Simulation summary

At the r²SCAN level, an In atom (bonded to 5 O at 2.06 to 2.29 Å) in InGaZnO4 (amorphous, quench rate = 270 K/ps) (melt-quench model no. 8, without defects) (remark: such values missed their lab check, which had only other elements; a learned potential made the glass) shows a ¹¹⁵In quadrupole coupling C_Q (eQV_zz/h) of 194 MHz and an electric field gradient asymmetry parameter of 0.68. According to LAK on r2SCAN geometries, an In atom (bonded to 5 O at 2.04 to 2.24 Å) in amorphous In-Ga oxide (In:Ga = 1:1) (defect-free, quenched sample 2) (remark: such values missed their lab check, which had only other elements; a learned potential made the glass) has a ¹¹⁵In quadrupole coupling C_Q (eQV_zz/h) of -220 MHz. At the r²SCAN level, an In atom (bonded to 6 O; 3.93 Å from the defect) at an O vacancy (charge +2; the missing O was bonded to 2 In, 1 Ga and 1 Zn; nearest metals Zn at 2.0 Å, In at 2.2 Å, Ga at 2.3 Å, In at 2.6 Å and Zn at 3.1 Å) in a-In–Ga–Zn–O with cation ratio In:Ga:Zn = 4:2:3 (remark: such values missed their lab check, which had only other elements; a learned potential made the glass) shows a ¹¹⁵In quadrupole coupling C_Q (eQV_zz/h) of -180 MHz and an electric field gradient asymmetry parameter of 0.31. At the r²SCAN level, an In atom (with a share of the trapped electrons; neighbours O at 2.20, 2.21, 2.31, 2.34 and 2.39 Å; nearest metal Zn at 2.95 Å; 2.98 Å from the defect) at interstitial H (charge -1; as a hydroxyl; nearest metals Zn at 2.4 Å, Zn at 2.4 Å, Zn at 2.5 Å, Ga at 2.8 Å and In at 3.0 Å) in a-In–Ga–Zn–O with cation ratio In:Ga:Zn = 1:1:2 (remark: such values missed their lab check, which had only other elements; a learned potential made the glass; it may ionize in a larger cell; metals trap two of the electrons, and in HSE06 such forms are almost never as stable as charge +1; the sign means little, as η is near 1) shows a ¹¹⁵In quadrupole coupling C_Q (eQV_zz/h) of -124 MHz and an electric field gradient asymmetry parameter of 0.95.